Formula; Space group; System; Functional; Result; observed
platinum vanadium oxide (PtVO₄); Cmmm; -; r2SCAN+U; volume 10 Å3/atom; -
beta-Y2Si2O7; C2/m; (20-1) surface; r²SCAN; E_surf 1.2 J/m2; -
titanium vanadium aluminum boride (TiVAl₄B₁₂); P6mm; -; GGA-PBEsol; "logarithmically averaged phonon energy ħω_log 46.9 meV; λ_L (clean limit) 55 nm; coherence length ξ of the defect-free superconductor 178 nm; superconducting gap anisotropy on the Fermi surface 114 %; product λ⟨ω²⟩ of EPC constant and mean square phonon frequency 1760 meV²"; -
HfNiSn half-Heusler; -; -; r²SCAN; formation enthalpy -0.7 eV atom⁻¹; -
K₃Na₂AlGe₂S₈; P1; -; HSE; calculated VBM–CBM gap 3.7 eV; -
V₃SbO₁₀; P1; -; r2SCAN+rVV10 with the gap of HSE06, with independent particles; "film k at 248 nm 1.75; n_film(248 nm) 2.73"; -
VO₂Cl; Pnma; -; r2SCAN+rVV10; "mass density 2.97 g/cm^3; formation energy with respect to competing phases 1 meV per atom; cohesive energy 5.15 eV atom⁻¹"; VO2Cl (phase not stated): density 2.29 g/cm³ (293 K, pycnometry)
TiRe2Al; Fm-3m; (210) surface; r²SCAN; E_surf 2.2 J/m2; -
Cu2ZnPtO4; Cmmm; -; r2SCAN+U; "mass density 8.11 g/cm^3; formation energy with respect to competing phases 36 meV per atom"; -
cesium indium selenide (CsInSe₂); C2/c; -; HSE; calculated minimum direct energy gap 2.71 eV; -
rock-salt GeAs(211); -; -; GGA-PBEsol; E_vac − E_F 4.6 eV; -
In8SnO8; Fm-3m; (331) surface; r²SCAN; E_vac − E_F 4.4 eV; -